First-principles data

With r2SCAN, we obtain for yttrium on the gallium site (Y_{Ga}) in ordered Ga0.25Al0.75P in P-43m, cubic (ordered phase of the alloy) a distance from the Y atom to its nearest neighbour, P (charge 0) of 2.66 Å and a displacement of the Y atom from the lattice site (charge 0) of 0.03 Å.